Calculated properties

- ordered Mg₀.₅Cd₀.₅Te (space group R3m, #160), (11-20) facet, d_slab = 7.0 Å: LAK IP 5.70 eV
- ScIn₂Cu₃O₆ (space group C2/m, #12), (010) facet, d_slab = 9.8 Å: PW91 IP 4.46 eV